DFT results

Q: What does r2SCAN and HSE06 give for the magnesium manganese nitride Mg2MnN3 in Cmc2_1?
A: The maximum longitudinal piezoelectric stress coefficient is 2.67 C m⁻², the max. longitudinal piezo coefficient d is 210 pC/N, the max. shear d coefficient is 231 pC/N, the absolute value of the hydrostatic piezoelectric modulus dh is 60.4 pC/N, the max. longitudinal piezo voltage constant g is 256 mV m/N and the max. coupling kt² is 33.8 %.

Task: estimate the r2SCAN+rVV10 result for HgIn4P4S in R3m (T = 300 K).
Answer: median group velocity of heat-carrying phonons along the direction of highest thermal conductivity 1.4 km s⁻¹ and median lifetime of the phonons responsible for heat conduction along the easiest heat-flow direction 16 ps